First-principles data

- clean Ir(111) surface, surface Ir atom (bonded to 9 Ir, and to Si of the adsorbate; 0.1 Å above the adsorbate-free surface's top heavy atom) beside reacted SiMe3Cl (split into C3H9Si (on Ir) and Cl (on Ir)), coverage = 0.98/nm2: RPBE ΔSCF on r2SCAN+rVV10 geometries (remark: its lab check passed, but had no case like this; other products may be lower) core-level Ir 4f7/2 binding energy (from the Fermi level, calibrated to one measured line) 60.38 eV, core-level Ir 4f7/2 binding-energy shift (relative to the substrate's own line) -0.43 eV